{"compound": "Sc3InB4", "space_group": "Pmmm", "method": "HSE06", "calculated E_gap [eV]": 0.00}